DFT results

When the reaction Ti-O + HCl → Ti-Cl + H-O of one molecule with one Ti-O bond in amorphous SrTiO3 network (at one 1.8 Å bond picked as typical, with the attacked Ti bonded to 4 O, and the leaving O to 1 Ti and 3 Sr at angles of 109°, 114° and 124° to the bond, in the product) is calculated with r²SCAN+rVV10 (remark: a learned potential made the glass; other bonds change too; the molecule falls apart with no barrier; the attacked bond doesn't fully break), the Bader charge of the attacked Ti is 2.18 e, the Bader charge of the leaving O is -1.32 e, the Bader charge of the molecule's Cl is -0.76 e and the Bader charge of the transferred H is 0.57 e.